Hg2Li2P2Sr (space group R-3m)
functional: rSCAN
remark: doubtful: it includes the strain energy of another functional's geometry
ΔEf: -0.47 eV per atom

Cr3HfN2 (space group P4mm)
functional: PET-OMat-S (machine-learned potential)
ΔEf: -0.68 eV per atom

Ag2CaLaPb2 (space group P-3m1)
functional: r2SCAN meta-GGA
ΔEf: -0.53 eV per atom

BaBiCsHg (space group F-43m)
functional: WC
ΔEf: -0.56 eV per atom

CoNb3Ni2Si3 (space group P3m1)
functional: RPA@r²SCAN
ΔEf: -0.04 eV per atom

YSb2 (space group P4/nmm)
functional: AM05
remark: doubtful: it includes the strain energy of another functional's geometry
ΔEf: -0.72 eV per atom

CdO4TiV (space group Cm)
functional: r2SCAN meta-GGA
ΔEf: -2.39 eV per atom

FeGa2Ti2 (space group P4/mbm)
functional: rSCAN
remark: doubtful: it includes the strain energy of another functional's geometry
ΔEf: -0.36 eV per atom